Computed values

Within r²SCAN+rVV10, the band of the bend of OH bonded to Si (mixed with the Si-O stretch of OH bonded to Si; motion of the slab's own bonds; the 2nd highest in wavenumber of 4 such; one mode per cell) at the reacting site before the step O-H* + SiMe3(NMe2) → O-SiMe2(NMe2)* + CH4 on amorphous SiO2 with 4.1 OH/nm² (1.5 nm² cell) (remark: one small patch, and a learned potential made the glass) is found to have a relative contribution of the named vibration to the band of 43 %.